r²SCAN predicts that W5Ir6Pt (space group Immm) has an interband contribution to ε_2 at 0.5 eV of 118, an interband contribution to ε_2 at 0.75 eV of 81, an interband contribution to ε_2 at 1 eV of 68, an interband contribution to ε_2 at 1.25 eV of 53, an interband contribution to ε_2 at 1.5 eV of 44 and an interband contribution to ε_2 at 2 eV of 37.
r²SCAN predicts that AlRh3Sc2 (space group Cmmm, No. 65) has an interband contribution to ε_2 at 3 eV of 8.6 and an interband contribution to ε_2 at 5 eV of 15.